DFT results

orthorhombic W3MoSe8 (#25) / PBE+D3(BJ) / theoretical lowest direct bandgap: 1.050 eV